DFT results

formula; system; functional; remark; Co 2p3/2 binding energy (referenced to the Fermi level, calibrated to one measured line) [eV]
bare Co(0001) slab; "surface Co atom (bonded to 9 Co, and to C and Co of the adsorbate; level with the adsorbate-free surface's top heavy atom; one of 3 alike) beside the adsorbed product of the step CCTBA → CO* + C11H10Co2O5* (CCTBA dissociates at its Co-C bond), adsorbed at a surface density of 1.19 × 10¹⁴ per cm²"; r2SCAN ΔSCF on r2SCAN+rVV10 geometries; "its lab check passed, but had no case like this; its calibration, in a metal, may not carry over; the product may have lower forms; about the mean of a spin-split line"; 778.42